Computed values

According to r2SCAN, a Sn_Co center in PtCoO2 (R-3m) (1/7 substitution) has a D(E) averaged from about 0.4 eV below to about 0.4 eV above EF of 0.353 states/eV per atom. At the TM level, a V_Hf⁰ center (next to 2 Hf and 7 Ir) in Hf4Ir3Cu (Pmm2) (vs. pure elements, 32 atoms/cell) (remark: doubtful: it includes the strain energy of another functional's geometry) shows a defect formation energy of 4.71 eV. According to r²SCAN+rVV10, an ultrathin sheet of ZrSnS4 (Pmn2_1) (1L) has a cleavage energy Ecl of 0.26 J m⁻². According to HSE06, V3Mo5 (P4/mmm) has a D(E) averaged from about 0.4 eV below to about 0.4 eV above EF of 0.481 states/eV per atom. At the HSE06 level, K2MgGeSe4 (I-42m) shows a volume per atom of 27.5 Å³/atom. According to HSE06, a F_O center (next to 3 Na, 2 Ni and 1 Pb) in Na2NiPbO4 (P2/m) (doped with 6.25% fluorine) has a computed largest gap near EF of 0.874 eV, a computed energy separation between the highest filled and lowest empty states of 0.403 eV, a M_tot per cell of 9 μ_B and a maximum spin magnetic moment on a single atom of 1.748 μ_B. At the PET-MAD-S 1.6 (machine-learned potential) level, Ga6NP3As2 (Pm) shows a volume per atom of 19.3 Å³/atom. At the HSE12 level, the (10-10) facet of PtAgBi2 (P-3m1) (t_film = 11.5 Å) shows a D(E) averaged from about 0.2 eV below to about 0.2 eV above EF of 0.310 states/eV per atom. According to rev-vdW-DF2, the (110) facet of NbRh2Al3 (P4/mmm) (t_film = 4.2 Å) (remark: doubtful: it includes the strain energy of another functional's geometry) has a surface formation energy of 2.02 J m⁻². At the r²SCAN+SOC level, AlNbC2 (R-3m) shows a ΔHf of -0.18 eV per atom. At the r2SCAN level, the (110) facet of TiTaMoCo (F-43m) (t_film = 6.5 Å) (remark: doubtful) shows a D(E) averaged from about 0.2 eV below to about 0.2 eV above EF of 0.969 states/eV per atom. At the TPSS level, Ta4W3Ir (Pmmm) shows a D(E) averaged from about 0.4 eV below to about 0.4 eV above EF of 0.526 states/eV per atom. According to PBEsol, Cd3Zn2Te5 (I-4m2) (remark: without LO-TO splitting) has an ω_max(Γ) of 184 cm⁻¹. At the HSE06 level, a neutral Sb-on-Pd antisite in Pd3SbO8 (R-3m) (24-atom cell) shows a D(E) averaged from about 0.4 eV below to about 0.4 eV above EF of 0.283 states/eV per atom. According to LDA, Y2Hf2N3 (C2/m) (remark: doubtful: it includes the strain energy of another functional's geometry) has a ΔHf of -2.05 eV per atom. At the LDA level, a Br_Cl center in Cs2NbClI5 (I4mm) (1/4 substitution) (remark: doubtful: it includes the strain energy of another functional's geometry) shows a substitutional energy of 0.25 eV.